Calculated properties

According to rev-vdW-DF2, Rh self-diffusion along the coincidence interface of Rh(111) with two sheets of graphene (matched at 13:16 surface cells, rotated by 13.9°, graphene strained by -1.6% and -1.6%) (remark: the same calculation in r2SCAN missed its lab check; an idealized interface) has a sum of migration energy along [1̄01] and any defect formation energy of 1.92 eV, a sum of migration energy along [12̄1] and any defect formation energy of 1.92 eV and a minimum activation energy over directions, referenced to bulk diffusion of -1.88 eV.

According to transition-state theory on rev-vdW-DF2//r2SCAN+rVV10, the reaction Hf(NMe2)4 → HfC6H18N3* + C2H6N(H)* (in which the surface's O-H bond parts, with what it took from the surface in brackets; Hf(NMe2)4 = tetrakis(dimethylamido)hafnium) on hydroxylated (1̄11) surface of monoclinic HfO₂ with terminal and bridging OH coverages of 2.3 and 2.3 nm⁻², respectively (1.31 nm² supercell, gas pressure 10 Pa) (remark: this method missed its lab check on sticking probabilities; with estimated vibrations) has a log10 of the net rate per site in s⁻¹ at 150 °C, ignoring competing reactions of 1.6, a log10 of the net rate per site in s⁻¹ at 250 °C, ignoring competing reactions of 3.4, a log10 of the net rate per site in s⁻¹ at 350 °C, ignoring competing reactions of 1.9 and a log10 of the net rate per site in s⁻¹ at 450 °C, ignoring competing reactions of 0.5.

According to r2SCAN, an O atom (bonded to 3 In; 3.11 Å from the defect) at interstitial H (charge -1; as H on metal; nearest metals In at 1.8 Å, Zn at 1.8 Å, In at 3.0 Å, Zn at 3.1 Å and Zn at 3.2 Å) in amorphous In-Ga-Zn oxide (In:Ga:Zn = 2:1:2) (remark: not checked against measurements; a learned potential made the glass; usually not the lowest form at this charge; without the cell's charged background, about 0.2 eV higher per unit of positive charge; with the core hole its sign may differ) has an initial-state contribution to the O 1s binding energy shift from the average over O atoms in the defect-free film of -0.42 eV and an O 1s binding energy shift in the initial-state approximation, relative to the same atom without the defect of 0.28 eV.

According to PBE0-D3(BJ) on r2SCAN+rVV10 geometries, the reaction Si-H + NH3 → Si-NH2 + H2 of one molecule with one Si-H bond in a-SiCN:H with 21 at.% H (modeled as Si₄₆N₃₂C₂₆H₂₈) (at one 1.49 Å bond picked for a low product, with the attacked Si bonded to 1 H, 2 N and 1 C, and the leaving H to 1 Si) (remark: the glass is a bond-switching model; this glass's gap and easiest reactions may be those of defects) has a calculated zone-centre energy gap of the cell prior to the molecule's arrival of 4.65 eV, a calculated Γ-point electronic gap of the cell in the initial state (molecule in place, not yet reacted) of 4.65 eV, a calculated band gap Eg at Γ for the transition structure of 4.66 eV and a calculated Eg (supercell, Γ, product state) of 4.65 eV.